CuAu-ordered Ga2AsP (P-4m2), -4.5% biaxial strain parallel to (001) / WC / harmonic average of the effective mass of holes over crystal directions: 0.152 m₀
α-LiH2N, at 6 gigapascals / AM05 / harmonic average of the effective mass of holes over crystal directions: 3.353 m₀